| compound | case | method | remark | energy gained by binding H, relative to interstitial H 4.5 Å into a-Al2O3, for EF at the InAs valence-band edge [eV] |
|---|---|---|---|---|
| O vacancy with extra H near the In-terminated InAs(001)/Al2O3 interface | 0.4 Å into the amorphous Al2O3 from interface 1, the upper cation-terminated (001) face of InAs against Al2O3 | HSE | one site in one model; includes a wider rearrangement of the stack; a lower structure may be missing; the passivant doesn't stay bonded at the defect; its depth differs with its charge; not checked against measurements | -1.42 |